Simulation summary

adsorbed AlCl3 on bare Cu(111), intact molecule, surface coverage 1.14 nm^-2
functional: r2SCAN+rVV10
shortest bond from adsorbate Al to surface Cu: 2.46 Å
shortest bond from adsorbate Cl to surface Cu: 2.52 Å
largest change in Al-Cl bond length on adsorption: 0.132 Å

AlH3Cl adsorbate on the aluminum-terminated (001) face of θ-CuAl2
functional: rev-vdW-DF2
shortest bond from adsorbate Al to surface Cu: 2.48 Å
shortest bond from adsorbate Al to surface Al: 2.73 Å
shortest bond from adsorbate Cl to surface Al: 2.53 Å
shortest bond from adsorbate H to surface Al: 1.76 Å
Al-Cl bond length within the adsorbate: 2.28 Å
longest Al-H bond length within the adsorbate: 1.77 Å